[transition-state theory on rev-vdW-DF2//r2SCAN+rVV10] pristine Mo(110), reaction Mo(CO)6 → Mo(CO)5* + CO* at a full inhibitor layer of methanethiol (bound by MeSH → CH3S* + ½ H2; 7.8 per nm²), cell footprint 1.54 nm², gas pressure set to 10 Pa (remark: not checked against measurements; a by-product's leaving isn't counted; from a constrained structure, not a true saddle; the product can fall back, so it assumes a further step that takes 1 s; with estimated vibrations): log10 of the net turnover frequency in s⁻¹ at 150 °C, neglecting competing reactions = -21.9, log10 of the net turnover frequency in s⁻¹ at 250 °C, neglecting competing reactions = -20.7, log10 of the net turnover frequency in s⁻¹ at 350 °C, neglecting competing reactions = -19.8
[transition-state theory on optB88-vdW//r2SCAN+rVV10] pristine Cu(111), reaction Hf(NMe2)4 → C8H23HfN4* + H* (by C-H scission; Hf(NMe2)4 = tetrakis(dimethylamido)hafnium) at a full inhibitor layer of HCOOH (bound by HCOOH → CHO2* + ½ H2; 6.7 per nm²), cell footprint 1.48 nm², gas pressure set to 10 Pa (remark: not checked against measurements; an unconfirmed saddle; assumes that the H is carried off; the inhibitors move aside, over an unknown barrier; with estimated vibrations): log10 of the net turnover frequency in s⁻¹ at 150 °C, neglecting competing reactions = 0.8, log10 of the net turnover frequency in s⁻¹ at 250 °C, neglecting competing reactions = -0.4, log10 of the net turnover frequency in s⁻¹ at 350 °C, neglecting competing reactions = -1.2
[transition-state theory on rev-vdW-DF2//r2SCAN+rVV10] amorphous HfO2 with 6.7 OH per nm², reaction RuCpEt(CO)2 → Ru(C5H5)(CO)2* + Et* (RuCpEt(CO)2 = dicarbonyl(cyclopentadienyl)(ethyl)ruthenium), 1.19 nm² cell, gas at 10 Pa (remark: this method missed its lab check on sticking probabilities; a lower path may exist; a structure isn't fully relaxed; one patch of a glass that a learned potential made; the product can fall back, so it assumes a further step that takes 1 s; the saddle may be that of another motion; with estimated vibrations): log10 of the net turnover frequency in s⁻¹ at 150 °C, neglecting competing reactions = -21.9, log10 of the net turnover frequency in s⁻¹ at 250 °C, neglecting competing reactions = -20.5, log10 of the net turnover frequency in s⁻¹ at 350 °C, neglecting competing reactions = -19.7, log10 of the net turnover frequency in s⁻¹ at 450 °C, neglecting competing reactions = -19.0
[transition-state theory on r2SCAN+rVV10] amorphous SiO2 with 4.1 OH per 100 Å² of surface, reaction O-H* + AlMe2(OiPr) → O-AlMe2* + iPrOH (AlMe2(OiPr) = isopropoxodimethylaluminium) at a full inhibitor layer of (dimethylamino)trimethylsilane (bound by SiMe3(NMe2) + H* → SiC3H9* + C2H7N; 2.8 per nm²), cell footprint 1.45 nm², gas pressure set to 10 Pa (remark: not checked against measurements; one patch of a glass that a learned potential made; the slab has a lower form; with estimated vibrations): log10 of the net turnover frequency in s⁻¹ at 150 °C, neglecting competing reactions = -5.3, log10 of the net turnover frequency in s⁻¹ at 250 °C, neglecting competing reactions = -5.2, log10 of the net turnover frequency in s⁻¹ at 350 °C, neglecting competing reactions = -5.1
[transition-state theory on ωB97M-V//r2SCAN+rVV10] amorphous Si3N4 surface with 4.3 NH2 nm⁻² and 4.3 NH nm⁻², reaction NH2* + Hthd → thd* + NH3 (Hthd = 2,2,6,6-tetramethyl-3,5-heptanedione (enol)), cell footprint 2.33 nm², gas pressure set to 10 Pa (remark: r2SCAN+rVV10 missed its lab check on sticking probabilities; a higher saddle may lie on the way; an upper limit; its edge-sharing tetrahedra may be unusually reactive; one patch of a glass that a learned potential made; the slab has a lower form): log10 of the net turnover frequency in s⁻¹ at 150 °C, neglecting competing reactions = -5.2, log10 of the net turnover frequency in s⁻¹ at 250 °C, neglecting competing reactions = -4.7, log10 of the net turnover frequency in s⁻¹ at 350 °C, neglecting competing reactions = -4.3, log10 of the net turnover frequency in s⁻¹ at 450 °C, neglecting competing reactions = -4.0
[transition-state theory on rev-vdW-DF2//r2SCAN+rVV10] dimerized Si(100)-(2×1) surface saturated with one H atom per dimer atom, reaction [C4H9O3P]H* + Hf(NMe2)4 → [C4H9O3P]Hf(NMe2)3* + HNMe2 (Hf(NMe2)4 = tetrakis(dimethylamido)hafnium) at a full inhibitor layer of butylphosphonic acid (bound by BuPO3H2 + H* → PC4H10O3* + H2; 5.1 per nm²), cell footprint 1.18 nm², gas pressure set to 10 Pa (remark: not checked against measurements; from a constrained structure, not a true saddle; the final products' energy is unknown; with estimated vibrations): log10 of the net turnover frequency in s⁻¹ at 150 °C, neglecting competing reactions = -52.9, log10 of the net turnover frequency in s⁻¹ at 250 °C, neglecting competing reactions = -43.8, log10 of the net turnover frequency in s⁻¹ at 350 °C, neglecting competing reactions = -37.6
[transition-state theory on optB88-vdW//r2SCAN+rVV10] clean TiN(100) surface, reaction Ru(PhEt)(Et-chd) → Ru(PhEt)* + Et-chd* (Ru(PhEt)(Et-chd) = (1-ethyl-1,4-cyclohexadiene)(ethylbenzene)ruthenium) at a full inhibitor layer of aniline (bound by aniline → C6H6N* + ½ H2; 4.5 per nm²), less one molecule per cell,, cell footprint 1.78 nm², gas pressure set to 10 Pa (remark: not checked against measurements; a by-product's leaving isn't counted; a higher saddle may lie on the way; from a constrained structure, not a true saddle; its electronic state is in doubt; with estimated vibrations): log10 of the net turnover frequency in s⁻¹ at 150 °C, neglecting competing reactions = -19.2, log10 of the net turnover frequency in s⁻¹ at 250 °C, neglecting competing reactions = -15.8, log10 of the net turnover frequency in s⁻¹ at 350 °C, neglecting competing reactions = -13.4
[transition-state theory on r2SCAN+rVV10] bare Ru(0001), reaction RuO4 → RuO4* (between the inhibitors) at a full inhibitor layer of ethanethiol (bound by EtSH → C2H5S* + ½ H2; 6.3 per nm²), 1.57 nm² cell, gas at 10 Pa (remark: not checked against measurements; each molecule is taken to wait as the bound ion; from a constrained structure, not a true saddle; the adsorbed precursor is ionized, so this holds only at about one per cell; the inhibitors move aside, over an unknown barrier; the top may be a constrained point on the way into the layer; with estimated vibrations): log10 of the net turnover frequency in s⁻¹ at 150 °C, neglecting competing reactions = -0.2, log10 of the net turnover frequency in s⁻¹ at 250 °C, neglecting competing reactions = 2.0, log10 of the net turnover frequency in s⁻¹ at 350 °C, neglecting competing reactions = 3.1